DFT results

compound  symmetry  case  theory  magnetic moment of Ni at the transition state [μB]  defect relaxation volume in the saddle-point configuration [Å3]  shortest Ni-Hf interatomic distance at the saddle point [Å]
hafnium  P63/mmc  vacancy-mediated Ni diffusion, occupying the Hf lattice site, associated with a missing Hf atom  r²SCAN  0  -16.1  2.48